{"formula": "Sn₃WO₆", "sg": "P6₃, No. 173", "xc": "r²SCAN, on the structure from r²SCAN+rVV10", "optical relative permittivity at the r²SCAN level": 6.09}
{"formula": "RbIn₃O₅", "sg": "Pnma, No. 62", "xc": "r²SCAN, on the structure from r²SCANh", "optical relative permittivity at the r²SCAN level": 3.76}
{"formula": "InAsS₃", "sg": "Cmc2₁, No. 36", "xc": "r²SCAN, on the structure from HSEsol", "optical relative permittivity at the r²SCAN level": 8.67}
{"formula": "In₆Se₃S₂", "sg": "P2₁/m, No. 11", "xc": "r²SCAN, on the structure from r²SCAN+rVV10", "optical relative permittivity at the r²SCAN level": 10.40}
{"formula": "NdZnSbO", "sg": "P4/nmm, No. 129", "xc": "r²SCAN, on the structure from HSEsol", "optical relative permittivity at the r²SCAN level": 10.32}
{"formula": "Cu₂SiTe₃", "sg": "Cc, No. 9", "xc": "r²SCAN, on the structure from r²SCANh", "optical relative permittivity at the r²SCAN level": 13.99}
{"formula": "Sr₃Nb₂O₈", "sg": "R3̄m, No. 166", "xc": "r²SCAN, on the structure from r²SCANh", "optical relative permittivity at the r²SCAN level": 3.43}
{"formula": "tetragonal TlSe", "experiment": "electronic permittivity 12", "xc": "r²SCAN, on the structure from HSEsol", "optical relative permittivity at the r²SCAN level": 10.51}
{"formula": "HgZn2S3", "sg": "Fdd2", "xc": "r²SCAN, on the structure from r²SCANh", "optical relative permittivity at the r²SCAN level": 6.38}
{"formula": "Tl₂CdGeTe₄", "sg": "I4̄2m, No. 121", "xc": "r²SCAN, on the structure from HSEsol", "optical relative permittivity at the r²SCAN level": 12.06}
{"formula": "CuCdAlTe₃", "sg": "C222₁, No. 20", "xc": "r²SCAN, on the structure from HSEsol", "optical relative permittivity at the r²SCAN level": 8.19}
{"formula": "MgCdGe2P4", "sg": "I-4", "xc": "r²SCAN, on the structure from r²SCANh", "optical relative permittivity at the r²SCAN level": 9.46}
{"formula": "Ga₄SnSb₂Te", "sg": "I4̄2m, No. 121", "xc": "r²SCAN, on the structure from HSEsol", "optical relative permittivity at the r²SCAN level": 15.27}